Within GGA-PBEsol, Y3PtAl3Ge2 (space group P-62m) is found to have an E_f of -0.96 eV atom⁻¹.
Within vdW-DF2, Cr3Pd7 (space group C2/m) (remark: not the ground state; doubtful: it includes the strain energy of another functional's geometry) is found to have an E_f of 0.05 eV atom⁻¹.